Computed values

amorphous Ta2O5 with 4.7 OH per nm², tricarbonyl(trimethylenemethane)ruthenium adsorbed, 1.27 nm² cell | transition-state theory on ωB97M-V//r2SCAN+rVV10 (remark: not checked against measurements; one patch of a glass that a learned potential made; the slab has a lower form) | Arrhenius activation energy of molecular desorption at 250 °C 0.93 eV | base-10 logarithm of the rate constant for desorption of the intact molecule in s⁻¹ at 150 °C 6.4 | base-10 logarithm of the rate constant for desorption of the intact molecule in s⁻¹ at 250 °C 8.5 | base-10 logarithm of the rate constant for desorption of the intact molecule in s⁻¹ at 350 °C 10.0 | base-10 logarithm of the rate constant for desorption of the intact molecule in s⁻¹ at 450 °C 11.0
non-crystalline Si3N4 with 4.3 surface NH2 and 4.3 surface NH per square nanometer, trichloro(cyclopentadienyl)hafnium adsorbed on a full inhibitor layer of acetic acid (bound by AcOH + NH2* → C2H3O2* + NH3; 4.3 per nm²), less one molecule per cell,, 1.16 nm² surface unit cell | transition-state theory on HSE06-D3(BJ)//r2SCAN+rVV10 (remark: not checked against measurements; one patch of a glass that a learned potential made; the slab has a lower form; with estimated vibrations) | Arrhenius activation energy of molecular desorption at 250 °C 1.54 eV | base-10 logarithm of the rate constant for desorption of the intact molecule in s⁻¹ at 150 °C 1.2 | base-10 logarithm of the rate constant for desorption of the intact molecule in s⁻¹ at 250 °C 4.7 | base-10 logarithm of the rate constant for desorption of the intact molecule in s⁻¹ at 350 °C 7.1
pristine (100) surface of TiN, MoOCl4 adsorbed on a full inhibitor layer of pyridine (bound by pyridine → C5H4N* + ½ H2; 4.5 per nm²), less one molecule per cell,, 1.78 nm² surface unit cell | transition-state theory on r2SCAN+rVV10 (remark: not checked against measurements; with estimated vibrations) | Arrhenius activation energy of molecular desorption at 400 °C 2.92 eV | log10(A_des / s⁻¹) for molecular desorption at 400 °C 18.3 | base-10 logarithm of the rate constant for desorption of the intact molecule in s⁻¹ at 250 °C -9.9 | base-10 logarithm of the rate constant for desorption of the intact molecule in s⁻¹ at 400 °C -3.5 | base-10 logarithm of the rate constant for desorption of the intact molecule in s⁻¹ at 550 °C 0.4
a-Al2O3 slab with 7.2 surface OH per nm², tricarbonyl(cycloheptatriene)molybdenum adsorbed on a full inhibitor layer of butylphosphonic acid (bound by BuPO3H2 + OH* → PC4H10O3* + H2O; 5.4 per nm²), less one molecule per cell,, 1.11 nm² surface unit cell | transition-state theory on r2SCAN+rVV10 (remark: not checked against measurements; one patch of a glass that a learned potential made; the reference layer relaxed to a lower form; the slab has a lower form; with estimated vibrations) | Arrhenius activation energy of molecular desorption at 250 °C 0.64 eV | log10(A_des / s⁻¹) for molecular desorption at 250 °C 17.9 | base-10 logarithm of the rate constant for desorption of the intact molecule in s⁻¹ at 150 °C 10.2 | base-10 logarithm of the rate constant for desorption of the intact molecule in s⁻¹ at 250 °C 11.7 | base-10 logarithm of the rate constant for desorption of the intact molecule in s⁻¹ at 350 °C 12.7
a-SiO2 slab with 4.1 surface OH per nm², tricarbonyl(cycloheptatriene)molybdenum adsorbed, 1.45 nm² surface unit cell | transition-state theory on rev-vdW-DF2//r2SCAN+rVV10 (remark: not checked against measurements; one patch of a glass that a learned potential made; the slab has a lower form) | Arrhenius activation energy of molecular desorption at 250 °C 0.93 eV | base-10 logarithm of the rate constant for desorption of the intact molecule in s⁻¹ at 150 °C 8.1 | base-10 logarithm of the rate constant for desorption of the intact molecule in s⁻¹ at 250 °C 10.3 | base-10 logarithm of the rate constant for desorption of the intact molecule in s⁻¹ at 350 °C 11.7 | base-10 logarithm of the rate constant for desorption of the intact molecule in s⁻¹ at 450 °C 12.7
bare Mo(110), methoxo(methyl)bis(methylcyclopentadienyl)hafnium adsorbed, 1.12 nm² cell | transition-state theory on rev-vdW-DF2//r2SCAN+rVV10 (remark: this method missed its lab check on desorption; crowded by its periodic images; the adsorbed molecule has a nearly broken bond) | Arrhenius activation energy of molecular desorption at 250 °C 2.54 eV | base-10 logarithm of the rate constant for desorption of the intact molecule in s⁻¹ at 150 °C -9.2 | base-10 logarithm of the rate constant for desorption of the intact molecule in s⁻¹ at 250 °C -3.4 | base-10 logarithm of the rate constant for desorption of the intact molecule in s⁻¹ at 350 °C 0.5 | base-10 logarithm of the rate constant for desorption of the intact molecule in s⁻¹ at 450 °C 3.3
bare (111) face of iridium, butanethiol adsorbed, 1.02 nm² surface unit cell | transition-state theory on optB88-vdW//r2SCAN+rVV10 (remark: not checked against measurements) | Arrhenius activation energy of molecular desorption at 250 °C 1.62 eV | base-10 logarithm of the rate constant for desorption of the intact molecule in s⁻¹ at 150 °C -1.2 | base-10 logarithm of the rate constant for desorption of the intact molecule in s⁻¹ at 250 °C 2.5 | base-10 logarithm of the rate constant for desorption of the intact molecule in s⁻¹ at 350 °C 5.0 | base-10 logarithm of the rate constant for desorption of the intact molecule in s⁻¹ at 450 °C 6.8
bare (110) face of tungsten, methanesulfonic acid adsorbed, 1.13 nm² surface unit cell | transition-state theory on optB88-vdW//r2SCAN+rVV10 (remark: not checked against measurements; a lower, reacted state exists) | Arrhenius activation energy of molecular desorption at 250 °C 1.03 eV | base-10 logarithm of the rate constant for desorption of the intact molecule in s⁻¹ at 150 °C 5.0 | base-10 logarithm of the rate constant for desorption of the intact molecule in s⁻¹ at 250 °C 7.3 | base-10 logarithm of the rate constant for desorption of the intact molecule in s⁻¹ at 350 °C 8.9 | base-10 logarithm of the rate constant for desorption of the intact molecule in s⁻¹ at 450 °C 10.0
bare (0001) face of ruthenium, (cyclopentadienyl)tris(dimethylamido)hafnium adsorbed on a full inhibitor layer of thiophene (bound by thiophene → C4H4S*; 2.5 per nm²), less one molecule per cell,, 1.57 nm² surface unit cell | transition-state theory on optB88-vdW//r2SCAN+rVV10 (remark: not checked against measurements; with estimated vibrations) | Arrhenius activation energy of molecular desorption at 250 °C 1.33 eV | base-10 logarithm of the rate constant for desorption of the intact molecule in s⁻¹ at 150 °C 8.0 | base-10 logarithm of the rate constant for desorption of the intact molecule in s⁻¹ at 250 °C 11.1 | base-10 logarithm of the rate constant for desorption of the intact molecule in s⁻¹ at 350 °C 13.1
bare (111) face of copper, MoCl5 adsorbed, 0.88 nm² surface unit cell | transition-state theory on rev-vdW-DF2//r2SCAN+rVV10 (remark: this method missed its lab check on desorption) | Arrhenius activation energy of molecular desorption at 250 °C 2.53 eV | base-10 logarithm of the rate constant for desorption of the intact molecule in s⁻¹ at 150 °C -12.6 | base-10 logarithm of the rate constant for desorption of the intact molecule in s⁻¹ at 250 °C -6.9 | base-10 logarithm of the rate constant for desorption of the intact molecule in s⁻¹ at 350 °C -3.0 | base-10 logarithm of the rate constant for desorption of the intact molecule in s⁻¹ at 450 °C -0.2
amorphous HfO2 with 6.7 OH per nm², tricarbonyl(1,3-cyclohexadiene)ruthenium adsorbed, 1.19 nm² cell | transition-state theory on ωB97M-V//r2SCAN+rVV10 (remark: not checked against measurements; one patch of a glass that a learned potential made) | Arrhenius activation energy of molecular desorption at 250 °C 1.02 eV | base-10 logarithm of the rate constant for desorption of the intact molecule in s⁻¹ at 150 °C 5.8 | base-10 logarithm of the rate constant for desorption of the intact molecule in s⁻¹ at 250 °C 8.1 | base-10 logarithm of the rate constant for desorption of the intact molecule in s⁻¹ at 350 °C 9.7 | base-10 logarithm of the rate constant for desorption of the intact molecule in s⁻¹ at 450 °C 10.8
a-TiO2 slab with 4.1 surface OH per nm², (cyclopentadienyl)tris(dimethylamido)hafnium adsorbed, 1.46 nm² surface unit cell | transition-state theory on rev-vdW-DF2//r2SCAN+rVV10 (remark: not checked against measurements; one patch of a glass that a learned potential made; the adsorbed molecule has a nearly broken bond) | Arrhenius activation energy of molecular desorption at 250 °C 1.28 eV | base-10 logarithm of the rate constant for desorption of the intact molecule in s⁻¹ at 150 °C 6.8 | base-10 logarithm of the rate constant for desorption of the intact molecule in s⁻¹ at 250 °C 9.7 | base-10 logarithm of the rate constant for desorption of the intact molecule in s⁻¹ at 350 °C 11.7 | base-10 logarithm of the rate constant for desorption of the intact molecule in s⁻¹ at 450 °C 13.1
bare (111) face of platinum, tetrakis(dimethylamido)hafnium adsorbed on a full inhibitor layer of butanethiol (bound by BuSH → C4H9S* + ½ H2; 5.4 per nm²), less one molecule per cell,, 1.67 nm² surface unit cell | transition-state theory on optB88-vdW//r2SCAN+rVV10 (remark: not checked against measurements; with estimated vibrations) | Arrhenius activation energy of molecular desorption at 250 °C 1.06 eV | base-10 logarithm of the rate constant for desorption of the intact molecule in s⁻¹ at 150 °C 6.4 | base-10 logarithm of the rate constant for desorption of the intact molecule in s⁻¹ at 250 °C 8.9 | base-10 logarithm of the rate constant for desorption of the intact molecule in s⁻¹ at 350 °C 10.5
Cu2O(100) model of the Cu native oxide, with 5.6 bridging OH sites per nm², butanethiol adsorbed, 1.43 nm² surface unit cell | transition-state theory on r2SCAN+rVV10 (remark: not checked against measurements) | Arrhenius activation energy of molecular desorption at 250 °C 0.67 eV | log10(A_des / s⁻¹) for molecular desorption at 250 °C 17.3 | base-10 logarithm of the rate constant for desorption of the intact molecule in s⁻¹ at 150 °C 9.3 | base-10 logarithm of the rate constant for desorption of the intact molecule in s⁻¹ at 250 °C 10.8 | base-10 logarithm of the rate constant for desorption of the intact molecule in s⁻¹ at 350 °C 11.8 | base-10 logarithm of the rate constant for desorption of the intact molecule in s⁻¹ at 450 °C 12.6